Computed values

MACE-MPA-0+D3(BJ) (machine-learned potential) run on BiIn2GaO6 in No. 146 finished: elastic stiffness constant C44 = 55.49 GPa, VRH Poisson's ratio = 0.320, polycrystalline P-wave velocity = 5.298 km s⁻¹, S-wave velocity of the polycrystalline material = 2.725 km s⁻¹, θD from elastic constants = 388.9 K
GGA-PBEsol run on cubic potassium chromium trifluoride finished: magnetization M = 0.8 μ_B/atom